trigonal tellurium, (10-11)-oriented surface, thickness t = 11.6 Å by TPSS (remark: doubtful: it includes the strain energy of another functional's geometry) -> surface energy 0.5 J/m2